Within HSE06, an O vacancy with 2 N in place of 2 O beside it near the interface of amorphous SiO2 on β-Ga2O3(-201) (1.0 Å into the β-Ga2O3 from interface 1) (remark: one site in one model; involves a charge at which two N have bonded as N2 or its anion; includes a wider rearrangement of the stack; not checked against measurements) is found to have a passivation reaction energy (negative if exothermic) exchanging atoms with N2 molecules and O2 molecules (Fermi level at mid-gap of β-Ga2O3) of 6.16 eV.